Simulation summary

crystal, system, theory, remark, isotropic ¹¹⁵In hyperfine coupling [MHz], principal ¹¹⁵In hyperfine value (smallest in size) [MHz], principal ¹¹⁵In hyperfine value (middle in size) [MHz], principal ¹¹⁵In hyperfine value (largest in size) [MHz]
"a-InGaZnO4 (low density, 5.53 g/cc)", "In atom (neighbours O at 2.08, 2.09, 2.12, 2.14 and 2.19 Å; nearest metal Zn at 3.08 Å; 6.31 Å from the defect) at an O vacancy (charge +1; the missing O was bonded to 1 Ga and 2 Zn; nearest metals Ga at 1.8 Å, Zn at 1.9 Å, Zn at 2.2 Å, Zn at 3.2 Å and Zn at 3.5 Å)", LAK on r2SCAN geometries, not checked against measurements; a learned potential made the glass; the isotropic part lacks core polarization; this form is never the stable one in HSE06, 69.2, 65.5, 65.9, 76.2